Calculated properties

rhombohedral Ag3WO3F3 (space group #146); r²SCAN; elastic constant (C15) -2.9 GPa
Cs4Cu3F10 (space group C2); r2SCAN and HSE06; elastic constant (C46) 1.6 GPa
orthorhombic Sr2ZnSnS5 (space group #36); r²SCAN; elastic constant (C44) 26.0 GPa; elastic constant (C55) 31.9 GPa; elastic constant (C66) 26.9 GPa
monoclinic K2HAsO4·6H2O (space group #9); r²SCAN; elastic constant (C44) 7.5 GPa; elastic constant (C55) 8.0 GPa; elastic constant (C66) 10.7 GPa; elastic constant (C15) 1.6 GPa; elastic constant (C25) -0.9 GPa; elastic constant (C35) -0.5 GPa